First-principles data

Compound  Symmetry  System  Functional  Result
MgCrC  Pbcm  (100) surface  DFT (r2SCAN)  specific surface energy 1.08 J m⁻²
MnW<sub>3</sub>Zr<sub>2</sub>  P6<sub>3</sub>/mmc  double counting: fixed, bands: r2scan, kelvin: 600  r2SCAN+DMFT at 600 K with a fixed double counting  minimum of the magnetic-ion character at the VBM and at the CBM (DMFT, 0 if gapless or if the gap is set by a wide band) 0.00 %